MFM capacitor at V = 0 (film: Pca21 Hf0.5Zr0.5O2 (001), both electrodes: TiB2 (0001) with Ti termination), 8 cation planes thick, ordered alloy, AlB2-type TiB2 strained to fit the film, abrupt single-domain model, polarization counted from cubic fluorite, polarized from bottom to top, with one O moved from the film's outermost layer into the electrode at the top interface, one per 79 Å², neutral cell, planes counted from the interface that the polarization points away from / r2SCAN+rVV10 (remark: not checked against measurements) / mean cation Bader charge in cation plane 7 2.38 e / mean cation Bader charge in cation plane 8 1.89 e
o-HfO2 in Pca21, carbon replacing oxygen paired with scandium replacing hafnium, charge 0, spin 1/2, on the O site with 3 Hf at a mean 2.10 Å, about C1 symmetry, nucleus: Hf with 6 O at 2.08 to 2.31 Å and 1 C at 2.35 Å, 2.35 Å from the atom with the most spin / DD-PBE0 on HSE06 geometries (remark: this charge is never the stable one; the electron may be partly the host's own; the isotropic part lacks core polarization) / isotropic ¹⁷⁷Hf hyperfine coupling a 98.9 MHz / axial ¹⁷⁷Hf hyperfine coupling b (A∥ = a + 2b) 7.58 MHz
Cu in Fm-3m, decohesion at a (111) layer of manganese atoms substituting for copper, 18.09 Mn per nm² or 1 per primitive cell of the plane, neutral cell, cut between atomic planes 2.06 Å apart, with Mn on the relaxed surface after cleaving / r2SCAN / work function (of the face with Mn) 4.25 eV
metal-ferroelectric-metal stack of (001)-oriented P4mm PbZr0.5Ti0.5O3 and Ag(001) electrodes at zero bias, 16 cation planes thick, ending in (Zr,Ti)O2 below and PbO above, ordered alloy, fcc Ag strained to fit the film, single domain / TASK on r2SCAN+rVV10 geometries (remark: not checked against measurements; sensitive to the k-mesh; an interface reacted) / difference between the polarities in the two interfaces' mean electron barrier (polarized up minus down) 0.76 eV